{"compound": "MoPt2Au2", "space_group": "P-3m1, trigonal", "system": "uniaxial [1-100] strain of +2%", "method": "HISS", "calculated energy band gap [eV]": 0.00}
{"compound": "In6P3SbAs2", "space_group": "C2/m", "method": "GAM", "average volume per atom [Å^3/atom]": 24.8}